DFT results

At the DFT (PBEsol) level, the band of the antisymmetric Ru-C stretch of CH bonded to two C and Ru (mixed with the skeletal bend at CH bonded to two C and Ru; one mode per cell) at the reacting site after the step Si-H* + RuCp2 → Si-Ru(C5H5)* + CpH on H/Si(100)-(2×1) at 1 ML coverage (one H on each dimerized Si) (supercell cross-section 1.2 nm²) (remark: not checked against measurements; the product may have lower forms; rough, from few k-points) shows an infrared intensity per cell, sum of the two in-plane polarizations of 4.6 km/mol.
At the r2SCAN+rVV10 level, the band of the O-H stretch of hydrogen-bonded OH bonded to Si (the 3rd highest in wavenumber of 3 such; one mode per cell) at the reacting site after the step O-H* + Hf(NEtMe)4 → O-Hf(NEtMe)3* + HNEtMe on amorphous SiO2 with 4.1 OH per nm² (1.5 nm² cell) (remark: not checked against measurements; one small patch, and a learned potential made the glass; the product may have lower forms) shows an IR intensity per cell with the field normal to the surface of 370 km/mol.
At the r2SCAN+rVV10 level, the band of the Mo-N stretch of N bonded to Mo and Si (mixed with the twist of NH2 bonded to two Si; Si-N stretch of N bonded to Mo and Si; one mode per cell) at the reacting site before the step N-MoF5* + N2H4 → N-MoF4(NHNH2)* + HF (earlier: MoF6 binds at N-H and loses F as HF; one surface proton had also moved) on β-Si3N4(0001) with 6.0 NH2 and 6.0 NH per nm² (1.5 nm² cell) (remark: not checked against measurements) shows an IR intensity per cell with the field normal to the surface of 200 km/mol.
At the DFT (PBEsol) level, the band of the O-H stretch of OH bonded to two Al (the lower in wavenumber of 2 such; 7 modes per cell) on hydroxylated α-Al2O3(0001), with 15.3 bridging OH per nm² (1.4 nm² cell) (remark: not checked against measurements) shows an IR intensity per cell with the field normal to the surface of 47 km/mol.